Simulation summary

With ωB97X-D3(BJ), we obtain for the protolytic elimination of HF from GaH2F + H2 to form GaH3 in the gas phase a distance between the Ga and F atoms of the reacting bond in the first reactant of 1.76 Å, a Mayer's bond order for the reacting gallium-fluorine bond in the first-listed reactant of 0.95, a Hirshfeld charge q_Ga in reactant 1 of 0.54 e, a H-H bond length (reacting bond, second reactant) of 0.76 Å and a Mayer bond order (MBO) of the second reactant's reacting H–H bond of 1.00.